According to ωB97M-V/SMD//B3LYP-D4 with no outer waters, aqueous [Cr(C4H3O6)(H2O)3] (octahedral, quartet, ligand bound by 1 alcohol O and 2 carboxyl O, protonated at alcohol O; ligand, in any protonation state: L-tartrate) has a Wiberg bond order from Cr to the ligand's alcohol O of 0.63, a min. Wiberg BO for Cr–O(carboxyl) of 0.43, a maximum Cr–O(carboxyl) Wiberg bond index (WBI) of 0.45, a WBI_min(Cr–OH2) of 0.24 and a max. WBI(Cr–OH2) of 0.28.